DFT results

monoclinic AgGe2Te3 (C2/m), Immm ordered phase by DFT-HSE06 → D(E) averaged from about 0.4 eV below to about 0.4 eV above EF 0.349 states/eV per atom